| compound | space group | functional | E_coh (AFQMC) [eV/atom] | fraction of the cohesive energy due to electron correlation [%] |
|---|---|---|---|---|
| In2AlAsSe3 | Cm | AFQMC on cohesion (with the RPA's size correction) | 3.48 | 43 |